Simulation summary

With rev-vdW-DF2, we obtain for 3-layer WSe2 with AbA CaC AbA stacking (stacking listed bottom to top, anions in uppercase, under an out-of-plane electric field D/ε0, positive pointing up, fixed atomic positions, step = top minus bottom vacuum potential, excluding the drop of the applied field itself) (remark: not checked against measurements) a potential step at an applied field of -2 V/nm of -3401.9 mV, a potential step at an applied field of -1 V/nm of -1700.7 mV, a potential step at an applied field of -0.4 V/nm of -680.4 mV, a potential step at an applied field of 0 V/nm of 0.0 mV, a potential step at an applied field of 0.4 V/nm of 680.5 mV and a potential step at an applied field of 1 V/nm of 1700.7 mV.